LAK on r2SCAN geometries predicts that AlN (P63mc) with Si on 1.39% of the Al sites (6.7×10²⁰ cm⁻³) (periodic array of neutral dopants, at the undoped r2SCAN lattice, site symmetry m, no spin-orbit coupling) (remark: not checked against measurements; another form is close in energy, and other methods may prefer it) has a CB velocity ratio (doped/undoped, corrected for zone folding, at the EF expected for 1 e⁻ per dopant) of 0.97, a conduction-band unfolding weight at the nominal Fermi energy for one electron per impurity of 94 %, a Si character of the conduction band at the Fermi level corresponding to one electron per dopant of 2.2 % and a conduction-band character from the original atom on the dopant site before substitution, at the one-electron-per-dopant Fermi level of 0.7 %.

r2SCAN predicts that the O atom (of those within 4 Å) whose 1s level changes most at interstitial H (charge -1) in a-In–Ga–Zn–O with cation ratio In:Ga:Zn = 2:1:1 (remark: such values missed their lab check; a learned potential made the glass; some sites aren't minima in HSE06; some sites include a lasting rearrangement of the glass; most sites probably have a lower form) has a size of the quadrupole coupling C_Q of ¹⁷O, mean over the 4 sites where it's bonded to 1 In, 1 Ga and 1 Zn of 4.55 MHz.

PBEsol on HSE06 geometries gives the vacancy–Sc complex (V_Mg–Sc_Mg) in MgO (No. 225) (charge +1, spin 1, about C2v symmetry, nucleus: Mg with 6 O at 2.00 to 2.23 Å, 2.23 Å from the atom with the most spin, mean of 2 alike) (remark: HSE06, which gave the structure, may spread the hole too far; the isotropic part lacks core polarization) an A_iso(²⁵Mg) of 1.43 MHz and a ²⁵Mg axial hyperfine parameter b (A∥ = a + 2b) of -0.25 MHz.

r2SCAN+rVV10 predicts that a surface C atom (bonded to 3 Si, and to P of the adsorbate; level with the adsorbate-free surface's top heavy atom) beside reacted PH3 (split into PH2 (on C) and H (on Si)) on bare 4H-SiC(11-20) (coverage 0.93 per nm²) (remark: other products may be lower) has a minimum C–Si bond length of 1.87 Å, a maximum C–Si bond length of 1.94 Å and a substrate–adsorbate bond distance d(C–P) of 1.83 Å.

r2SCAN+rVV10 predicts that a Co atom (in C3CoNO4; bonded to N, 2 C and O, and to Ir of the surface) of reacted Co(CO)3(NO) (split into C2CoNO3 (on Ir) and CO (on Ir and O)) on Ir(111), with a quarter layer of O in fcc hollows (2×2) (coverage 0.98 per nm²) (remark: other products may be lower) has a d(Co–N) of 1.76 Å, a minimum Co–C bond length of 1.77 Å, a maximum Co–C bond length of 1.98 Å, a d(Co–O) of 1.91 Å, a d(Co–Ir_surf) of 2.84 Å and a Δz above the uppermost heavy atom of the adsorbate-free surface of 1.2 Å.

harmonic transition-state theory on RPBE//rev-vdW-DF2 predicts that the reaction CH3NH* → CH2NH* + H* on Al-terminated NiAl(100) (remark: the barrier may be too low, as DFT didn't follow the whole path) has a log10 of the forward rate coefficient in s⁻¹ at 200 °C of 1.6, a log10 of the forward rate coefficient in s⁻¹ at 300 °C of 3.6, a log10 of the forward rate coefficient in s⁻¹ at 400 °C of 5.0 and a 300 °C reverse rate constant per site at unit coverages, log10(k/s⁻¹) of 2.7.

HSE06 predicts that As on Si's site near the interface of SiO2 on Si3N4 (1.1 Å into the amorphous SiO2 from interface 2, at a site bonded to 1 N + 3 O) (remark: one site in one model; this method missed its lab check) has a Fermi level above the amorphous Si3N4 VBM at which charge states +1 and 0 have equal formation energy of 0.93 eV, a trap depth below the conduction band of amorphous Si3N4, +1/0 transition of 3.51 eV, a Fermi level above the amorphous SiO2 VBM at which charge states +1 and 0 have equal formation energy of 3.27 eV, a trap depth below the conduction band of amorphous SiO2, +1/0 transition of 4.21 eV, a Fermi level above the amorphous Si3N4 VBM at which charge states 0 and -1 have equal formation energy of 1.16 eV and a trap depth below the conduction band of amorphous Si3N4, 0/-1 transition of 3.28 eV.

r2SCAN+rVV10 on r2SCAN geometries predicts that interstitial Pt in amorphous Si3N4 (charge 0, mean over cells' lowest sites) (remark: not checked against measurements; a learned potential made the glass; the guest binds to a flaw of the glass in some cells; the glass settled further in some cells) has an incorporation energy with respect to bulk Pt of 1.29 eV and a solution energy relative to a free Pt atom of -4.82 eV.

ωB97M-V//r2SCAN+rVV10 predicts that the ligand transfer F* + Hhfac → hfac* + HF, which hands hfac to a top Hf atom (originally bonded to 5 F and 1 O) on non-crystalline HfO2 with 6.7 F atoms per square nanometre (1.19 nm² cell) (remark: not checked against measurements; one patch of a glass that a learned potential made; the surface is metastable, as it has a lower form) has an E(most strongly bound state found) − E(separated reactants) of -1.61 eV and a reaction energy from the most strongly bound state found to the separated products of 1.07 eV.

rev-vdW-DF2 gives SiH2Cl2 on EtCp-precovered (1.9 nm⁻²) Ni/Si-terminated NiSi(111) (1.54 nm² cell) (remark: an adsorbed state may be short-lived) a net adsorbate charge (Bader partitioning of the electron density) of -0.05 e, a work function change upon adsorption, ΔΦ of 0.06 eV and a wavenumber of the stiffest harmonic adsorbate mode of 2201 cm^-1.

r2SCAN predicts that Cu on Zn's site next to interstitial Li in wurtzite ZnO (P63mc) (charge +1, C1 symmetry, local vibrational mode: the 2nd highest of 2, mostly of atoms other than the defect's Li, in a phonon gap) (remark: its lab check passed, but had no case like this) has a harmonic isotopic shift on replacing ¹⁶O with ¹⁸O at a site 1.88 Å from the defect's Li of -9.2 cm^-1.

HSE06 predicts that a Sb dopant on a Zn site (Sb_Zn) in ZnTe (No. 216) (net spin 1 μB at charge 0 and 0 μB at charge -1) has an ε(1-/0) − Ev of 1.64 eV and an Ec − ε(1-/0) of 0.60 eV.

TASK gives interstitial C near the interface of nitrided SiO2 on the polar faces of 4H-SiC (0.4 Å into the 4H-SiC from interface 1, the Si face, (0001), of 4H-SiC against nitrided SiO2, bonded to 4 Si at charge +2, bonded to 4 Si at charge -2) (remark: one site in one model; the defect moves or rebonds away from this site; the same calculation in HSE06 missed its lab check) a Fermi level above the 4H-SiC VBM at which charge states +1 and 0 have equal formation energy of 0.94 eV, a Fermi level above the 4H-SiC VBM at which charge states 0 and -1 have equal formation energy of 1.92 eV and a Fermi level above the 4H-SiC VBM at which charge states -1 and -2 have equal formation energy of 2.39 eV.

transition-state theory on rev-vdW-DF2//r2SCAN+rVV10 gives the reaction O-H* + SiH2(NMe2)2 → O-SiH2(NMe2)* + HNMe2 (first ligand exchange) on hydroxylated α-Al2O3(0001), with 15.3 bridging OH per nm² (1.37 nm² cell) (remark: r2SCAN+rVV10 missed its lab check on barriers) a log10 k for the surface reaction of the adsorbed reactant (k in s⁻¹, 100 °C) of 5.8, a log10 k for the surface reaction of the adsorbed reactant (k in s⁻¹, 200 °C) of 7.1, a log10 k for the surface reaction of the adsorbed reactant (k in s⁻¹, 300 °C) of 7.9 and a log10 k for the surface reaction of the adsorbed reactant (k in s⁻¹, 400 °C) of 8.5.

B3LYP-D4/C-PCM predicts that the intermediate in the aqueous cleavage of the Si-O bond of Si(CH3)2(OH)-OSi(OH)3 (a cluster model of a low-k organosilicate) by HF with HCl (3 further explicit waters, etchant at 1 mol/L, its parts already together, associative path; at this point: adduct) has a Si–O_LG distance (LG: leaving group) of 1.661 Å, a d(Si–F) of the new bond of 1.792 Å and a bond angle between the newly attached and departing groups of 92 degrees.

r2SCAN-D4/SMD//B3LYP-D4 gives the aqueous cleavage of the Si-O bond of Si((CH2)3NH2)(OH)2-OSiH3 (a cluster model of a low-k film or a silane's monolayer) by acid hydrolysis with H3O⁺ (3 further explicit waters, etchant at 1 mol/L, associative path) (remark: this method missed its lab check; the change with temperature is unreliable) a log10 of the per-bond transition state theory rate in s⁻¹ at 80 °C in 1 M etchant of 0.1 and a log10 of the per-bond transition state theory rate in s⁻¹ at 160 °C in 1 M etchant of 2.2.

HSE06 on r2SCAN geometries gives a Ga atom (with a share of the trapped electrons; neighbours O at 1.88, 1.88 and 1.96 Å; nearest metal Zn at 2.37 Å; 1.71 Å from the defect) at an O vacancy (charge 0; the missing O was bonded to 1 Ga and 3 Zn; nearest metals Zn at 1.4 Å, Ga at 1.7 Å, Zn at 2.5 Å, Zn at 2.7 Å and Zn at 2.8 Å) in amorphous gallium zinc oxide with an atomic Ga:Zn ratio of 1:2 (remark: such values missed their lab check; a learned potential made the glass; the sign means little, as η is near 1) a ⁷¹Ga quadrupole coupling constant (C_Q) of -19.6 MHz and a quadrupolar asymmetry parameter ηQ of 0.94.

r2SCAN gives an In atom (bonded to 3 O and 1 H; to 5 O without the defect; 1.85 Å from the defect) at an O vacancy holding one H (charge -1; as H on metal; the missing O was bonded to 1 In and 2 Ga; nearest metals Ga at 1.7 Å, In at 2.0 Å, Ga at 3.0 Å, Ga at 3.5 Å and Ga at 3.5 Å) in amorphous indium gallium oxide with an atomic In:Ga ratio of 1:1 (remark: not checked against measurements; a learned potential made the glass; it may ionize in a larger cell; metals trap two of the electrons, and in HSE06 such forms are almost never as stable as charge +1; includes a lasting rearrangement of the glass; without the cell's charged background, about 0.2 eV higher per unit of positive charge; with the core hole its sign may differ) an In 1s XPS binding energy shift (initial-state approximation) referenced to the mean of all In sites in the defect-free film of 0.89 eV and an initial-state In 1s core-level binding energy shift relative to the same atom in the defect-free structure of 0.70 eV.

r2SCAN predicts that an O atom (bonded to 3 Ga; 3.48 Å from the defect) at an O vacancy with one H 2.6 Å away (charge -1; as H on metal; the missing O was bonded to 1 Ga and 3 Zn; the metals nearest to the vacant site are Ga at 1.5 Å, Zn at 1.7 Å, Zn at 1.8 Å, Zn at 3.0 Å and Ga at 3.3 Å) in amorphous In-Ga-Zn oxide (In:Ga:Zn = 1:3:2) (remark: not checked against measurements; a learned potential made the glass; metals trap two of the electrons, and in HSE06 such forms are almost never as stable as charge +1; without the cell's charged background, about 0.2 eV higher per unit of positive charge; with the core hole its sign may differ) has an O 1s XPS binding energy shift (initial-state approximation) referenced to the mean of all O sites in the defect-free film of 0.34 eV and an initial-state O 1s core-level binding energy shift relative to the same atom in the defect-free structure of -0.39 eV.

HSE06 on r2SCAN geometries gives a Ga atom (bonded to 5 O; 3.47 Å from the defect) at an O vacancy holding one H (charge -1; as H on metal; the missing O was bonded to 1 In and 2 Ga; nearest metals Ga at 1.3 Å, Ga at 2.0 Å, In at 2.2 Å, Ga at 3.5 Å and Ga at 3.6 Å) in amorphous In-Ga oxide (In:Ga = 1:5) (remark: such values missed their lab check; a learned potential made the glass; metals trap two of the electrons, and in HSE06 such forms are almost never as stable as charge +1) a ⁷¹Ga quadrupole coupling constant (C_Q) of 11.1 MHz.

r2SCAN ΔSCF on r2SCAN+rVV10 geometries gives an F atom (in F5W; bonded to W, and to Al of the surface; one of 3 alike) of the adsorbed product of the step WF6 → WF5* + F* on clean Al(111) (coverage 0.91 per nm²) (remark: its lab check passed, but had no case like this; the product may have lower forms) an EB(F 1s) (EF = 0, calibrated to one experimental line) of 685.43 eV.

r2SCAN+rVV10 gives the band of the symmetric C-H stretch of CH3 bonded to O (2 modes per cell) at the reacting site after the step O-Hf(OMe)3* → O-HfH(OMe)2* + H2C=O (earlier: Hf(OMe)4 monomer binds at O-H and loses OMe as MeOH) on α-cristobalite SiO2(101) with 4.9 single silanols per nm² (1.6 nm² cell) (remark: such values missed their lab check in r2SCAN+rVV10; the product may have lower forms) an intensity-weighted band centre (harmonic) of 2994 cm^-1, an anharmonicity-corrected wavenumber (Morse model) of 2862 cm^-1 and a ν̃_harm with H replaced by ²H of 2143 cm^-1.

rev-vdW-DF2 predicts that Si2H6* → SiH3SiH2* + H* on W-precovered, Si-terminated tetragonal WSi2(112) (18.5 W/nm²) (1.24 nm² cell) (remark: this method missed its lab check on clean surfaces' barriers; the surface itself rearranges; the layer is metastable; no saddle, as the path falls straight to the products; a reactant or product has no intact minimum; further bonds break past the saddle) has a highest energy on the proposed pathway, relative to the vapour-phase reactant of -4.43 eV.

LDA on rescaled PBEsol geometries predicts that the solute element Co at the (111)-oriented free surface of Rh (No. 225) (unreconstructed, with the B step (close-packed, with a triangular microfacet), on the vicinal (332) surface with terraces 12.3 Å wide, one Co per 8.0 Å of step, relative to Co in place of a top-layer Rh atom in the terrace's middle) (remark: not checked against measurements) has a site energy E_site of an impurity substituting for a host Rh atom in the step-edge row of -0.14 eV, a site energy for substitution of a top-layer Rh atom at the foot of the step of 0.05 eV, a site energy of the solute adsorbed at the step, with a bulk reservoir for the extra rhodium atom of 0.36 eV and a site energy as a terrace adatom (extra Rh atom referenced to the bulk) of 1.18 eV.

DD-PBE0 on HSE06 geometries predicts that the O–Sn complex (O_i–Sn_Ga) in β-Ga2O3 (charge 0, spin 1/2, on the Ga site with 6 O at a mean 2.00 Å, about C1 symmetry, nucleus: Sn with 7 O at 2.04 to 2.20 Å, part of the defect, 2.2 Å from the atom with the most spin) (remark: this charge is never the stable one; the isotropic part lacks core polarization) has an isotropic ¹¹⁹Sn hyperfine coupling constant A_iso of 385 MHz and an axial component b of the tin-119 hyperfine tensor (A∥ = A_iso + 2b) of 12.9 MHz.

PBEsol ΔSCF on r2SCAN+rVV10 geometries gives a surface Cu atom (bonded to H and 9 Cu; level with the adsorbate-free surface's top heavy atom; one of 2 alike) beside the adsorbed product of the step GeH4 → GeH3* + H* on bare Cu(111) (coverage 1.14 per nm²) (remark: its lab check passed, but had no case like this; the product may have lower forms) an EB(Cu 2p3/2) (EF = 0, calibrated to one experimental line) of 932.73 eV and a XPS chemical shift of Cu 2p3/2 from the substrate component of -0.08 eV.

PBEsol ΔSCF on r2SCAN+rVV10 geometries predicts that an N atom (bonded to 2 C and Si) of intact adsorbed SiH2(NEt2)2 on clean monoclinic ZrO2(-111) slab (coverage 0.75 per nm²) (remark: its lab check passed, but had no case like this) has an EB(N 1s) (adsorbate-free surface E_vac = 0, calibrated to one experimental line) of 403.22 eV.

DD-PBE0 on HSE06 geometries gives a substitutional Tc impurity (Tc_C) in cubic diamond (C) (charge +1, spin 1, about Td symmetry, nucleus: C with 4 C at 1.53 to 1.55 Å, 4.39 Å from the atom with the most spin, mean of 12 alike) an isotropic HFCC for ¹³C of 0.25 MHz, a ¹³C anisotropic hyperfine parameter b (A∥ = a + 2b) of 0.22 MHz and a site spin magnetisation (Voronoi-cell integration) of 0.000 electrons.

r2SCAN gives an Na atom occupying an Zr site in amorphous Cu50Zr50 (mean over sites) (remark: not checked against measurements; a learned potential made the glass; only 1 site gave a value) a substitutional energy with respect to bulk sodium and bulk zirconium of 1.65 eV.

transition-state theory on rev-vdW-DF2 with r2SCAN+rVV10's prefactor gives an individual zinc adatom on the surface of monolayer 1T-ZrS2 (remark: the same calculation in r2SCAN+rVV10 missed its lab check on barriers; only a scale, as the barrier is under 3 kT) a site-to-site jump frequency per path along the easiest direction at 25 °C of 1.2e+12 s⁻¹, a site-to-site jump frequency per path along the easiest direction at 100 °C of 1.8e+12 s⁻¹, a site-to-site jump frequency per path along the easiest direction at 250 °C of 2.8e+12 s⁻¹ and a site-to-site jump frequency per path along the easiest direction at 400 °C of 3.7e+12 s⁻¹.

rev-vdW-DF2 gives the decomposition of chemisorbed or physisorbed CH2CCHCO to surface-bound CHCCHCO and H on Al/Ru-terminated RuAl(110) a length of the breaking C-H bond in the transition state of 1.47 Å, a rigid-slab imaginary frequency at the first-order saddle point, given as a positive number of 754 cm^-1, a net adsorbate charge at the transition state from Bader analysis of -1.79 e and a ZPE correction to the forward barrier of -0.10 eV.

ωB97M-V//ωB97X-D3(BJ) gives gaseous Nb(iPr)Cl4 (name: tetrachloro(isopropyl)niobium) (remark: not checked against measurements) an ionization energy without geometry relaxation of 9.85 eV, an AIE of 8.44 eV, a vertical electron affinity of 2.49 eV, an electron affinity E(optimized neutral) − E(optimized anion) of 2.90 eV and a first VDE of the corresponding monoanion of 3.13 eV.